## orthorhombic Sr2NiIrGa4 (space group Amm2)
r2SCAN results
absorption cross section per particle volume (C_abs/V) for a small sphere immersed in water, 400 to 700 nm: 26 μm²/μm³
absorption cross section per particle volume (C_abs/V) for a small sphere immersed in water, 700 to 1350 nm: 5.5 μm²/μm³

## rhombohedral V2RuN (space group R3m)
r2SCAN results
absorption cross section per particle volume (C_abs/V) for a small sphere immersed in water, 400 to 700 nm: 7.0 μm²/μm³
absorption cross section per particle volume (C_abs/V) for a small sphere immersed in water, 700 to 1350 nm: 2.3 μm²/μm³